Task: estimate the DFT (PBE) result for neutral Va_N in calcium nitride (CaN2) [I4/mmm] (periodic cell with 24 atoms).
Answer: density of states within about 0.4 eV of the Fermi level 0.483 states/eV per atom

Task: estimate the DFT (r2SCAN) result for F_O (site 1 of 2) in strontium calcium copper oxide (SrCa2Cu3O6) [P2/m] (on 1 of 12 sublattice sites).
Answer: density of states within about 0.4 eV of the Fermi level 0.172 states/eV per atom

Task: estimate the DFT (r2SCAN) result for barium yttrium copper oxide (BaYCu2O5) [P4/mmm].
Answer: density of states within about 0.4 eV of the Fermi level 0.428 states/eV per atom

Q: What does rev-vdW-DF2 give for Sc_W in tungsten tantalum telluride (WTaTe4) [P-6m2] (25% Sc doping)?
A: The density of states within about 0.4 eV of the Fermi level is 0.661 states/eV per atom.

Q: What does PW91 give for neutral Va_W in tungsten germanide (W2Ge3) [I4/mmm] (periodic cell with 25 atoms)?
A: The density of states within about 0.4 eV of the Fermi level is 0.550 states/eV per atom.

Q: What does r2SCAN+D3(BJ) give for Sb_Te in NbSe2Te2W [P-6m2] (25% Sb doping)?
A: The density of states within about 0.4 eV of the Fermi level is 0.387 states/eV per atom.

Q: What does DFT (PBEsol) give for beryllium lead arsenide (BePbAs2) [R3m]?
A: The density of states within about 0.4 eV of the Fermi level is 0.153 states/eV per atom.

Task: estimate the DFT (r2SCAN) result for Ta2NbGe6 [C222].
Answer: density of states within about 0.4 eV of the Fermi level 0.314 states/eV per atom

Q: What does WC give for fcc Au?
A: The density of states within about 0.4 eV of the Fermi level is 0.322 states/eV per atom.

Task: estimate the DFT (PBE) result for potassium scandium niobium oxide (KScNb2O6) [P4/mmm].
Answer: density of states within about 0.4 eV of the Fermi level 0.496 states/eV per atom

Task: estimate the DFT (PBE) result for Zr3TiGaAl3 [Pm].
Answer: density of states within about 0.4 eV of the Fermi level 0.752 states/eV per atom and energy of mixing from Ti4GaAl3 and Zr4GaAl3 in the Pmmm structure 17.53 meV/atom

Q: What does DFT (r2SCAN) give for Mo3ReS5Se3 [Pm]?
A: The density of states within about 0.4 eV of the Fermi level is 0.248 states/eV per atom.

Q: What does DFT (PBE) give for neutral Va_Hf in Hf [Fm-3m] (periodic cell with 27 atoms)?
A: The density of states within about 0.4 eV of the Fermi level is 1.408 states/eV per atom.

Q: What does GFN1-xTB (tight binding) give for tungsten zirconium sulfide (W3ZrS8) [P-6m2]?
A: The density of states within about 0.4 eV of the Fermi level is 0.203 states/eV per atom.

Q: What does DFT (PBEsol) give for Ta_Zr in ordered Zr0.5Ti0.5Si2 [P21/m] (on 1 of 4 sublattice sites)?
A: The density of states within about 0.4 eV of the Fermi level is 0.319 states/eV per atom.

Task: estimate the r2SCAN+D3(BJ) result for ordered SnSSe0.5Te0.5 [P3m1] (remark: doubtful).
Answer: density of states within about 0.4 eV of the Fermi level 0.177 states/eV per atom